compound  symmetry  theory  result
CdRuTeO$_{6}$  P$\bar{3}$1c  DFT-HSE06  computed electronic band gap 1.8 eV
LuUF$_{6}$  Fm$\bar{3}$m  r2SCAN+U  average Lu Bader charge 2.38 e; average U Bader charge 2.43 e; average F Bader charge -0.80 e